crystal & symmetry & case & theory & remark & smallest-magnitude principal value of the ¹⁷⁷Hf hyperfine tensor [MHz] & intermediate-magnitude principal value of the ¹⁷⁷Hf hyperfine tensor [MHz] & hafnium-177 hyperfine interaction tensor eigenvalue farthest from zero [MHz] \\
\hline
monoclinic HfO2 & P21/c & Ba on Hf's site next to S on O's site, charge -1, spin 1/2, on the O site with 3 Hf at a mean 2.08 Å, about C1 symmetry, nucleus: Hf with 7 O at 2.05 to 2.29 Å, 3.39 Å from the atom with the most spin & HSE & this charge is never the stable one; the isotropic part lacks core polarization & -8.73 & -9.15 & -9.96 \\